Formula, Symmetry, Method, Result, measured
BaO6STe, #19, r2SCAN, density 3.93 g/cm³; energy above competing phases 101 meV/atom; cohesive energy 4.59 eV/atom, -
Pd4P, Pm, r2SCAN, density 10.23 g/cm³; energy above competing phases 18 meV/atom; cohesive energy 4.37 eV/atom; states at Fermi level 0.35 per eV per atom, Pd4P (amorphous): density 10.22 g/cm³
BaMo2O6, #2, r2SCAN, density 5.24 g/cm³; energy above competing phases 66 meV/atom; cohesive energy 5.85 eV/atom; states at Fermi level 0.06 per eV per atom, -
InN5Y4, #87, r2SCAN, density 6.27 g/cm³; cohesive energy 5.82 eV/atom, -
HfN4Ti2, #62, r2SCAN, density 7.50 g/cm³; energy above competing phases 54 meV/atom; cohesive energy 6.69 eV/atom, -
GdO3Sb, #11, r2SCAN, density 6.85 g/cm³; energy above competing phases 134 meV/atom; cohesive energy 5.53 eV/atom, -
C4Co3FeLu4, #115, PBEsol, density 9.88 g/cm³; energy above competing phases 15 meV/atom; states at Fermi level 0.62 per eV per atom, -
Hf3N5Sc, #55, r2SCAN, density 10.01 g/cm³; energy above competing phases 32 meV/atom; cohesive energy 7.14 eV/atom, -
manganese cordierite Al4Mn2O18Si5, -, r2SCAN+U, density 2.67 g/cm³; energy above competing phases 11 meV/atom, "Al4Mn2O18Si5 (indialite (beryl type), P6/mcc): density 2.706 g/cm³ (298 K, X-ray diffraction)"
spinel Cr2MnS4, #227, r2SCAN, density 3.70 g/cm³; energy above competing phases -26 meV/atom; cohesive energy 4.25 eV/atom, -
AgBa2O5Ta, #139, r2SCAN, density 7.16 g/cm³; energy above competing phases 219 meV/atom; cohesive energy 5.75 eV/atom, -
Ge2InSb, #122, r2SCAN+rVV10, density 5.49 g/cm³; energy above competing phases 177 meV/atom; cohesive energy 3.31 eV/atom; states at Fermi level 0.01 per eV per atom, -
Ni2O8Te3, #15, r2SCAN+U, density 5.64 g/cm³; energy above competing phases -19 meV/atom, -
N2Np, #225, r2SCAN, density 12.33 g/cm³; energy above competing phases 160 meV/atom; cohesive energy 5.79 eV/atom; states at Fermi level 0.93 per eV per atom, -
CTi8, #225, r2SCAN, density 4.54 g/cm³; energy above competing phases 96 meV/atom; cohesive energy 5.16 eV/atom; states at Fermi level 0.72 per eV per atom, -
GePt2SiZr2, #11, r2SCAN+D4, density 11.20 g/cm³; energy above competing phases 16 meV/atom; states at Fermi level 0.08 per eV per atom, -
Ge2N5TiZr, #187, r2SCAN, density 5.48 g/cm³; energy above competing phases 220 meV/atom; cohesive energy 5.45 eV/atom; states at Fermi level 0.31 per eV per atom, -
CoI7TiY, #2, r2SCAN+U+rVV10, density 4.79 g/cm³; energy above competing phases 62 meV/atom, -
V2Mn3Al, P-3m1, r2SCAN, density 6.00 g/cm³; energy above competing phases -20 meV/atom; cohesive energy 4.10 eV/atom; states at Fermi level 0.34 per eV per atom, -
Ag3GeInO5, #63, r2SCAN, density 7.22 g/cm³; energy above competing phases 41 meV/atom; cohesive energy 3.96 eV/atom; states at Fermi level 0.05 per eV per atom, -
Pt3CuGe4, Pm, r2SCAN+rVV10, density 12.23 g/cm³; energy above competing phases 47 meV/atom; cohesive energy 5.17 eV/atom; states at Fermi level 0.27 per eV per atom, -
Cu2HfO4, #2, r2SCAN, density 8.05 g/cm³; energy above competing phases 43 meV/atom; cohesive energy 5.67 eV/atom, -
BiW, #51, r2SCAN+rVV10, density 13.21 g/cm³; energy above competing phases 67 meV/atom; cohesive energy 5.40 eV/atom; states at Fermi level 0.46 per eV per atom, -
Ba2Bi2OSe4, #11, r2SCAN, density 6.42 g/cm³; energy above competing phases 51 meV/atom; cohesive energy 3.87 eV/atom, -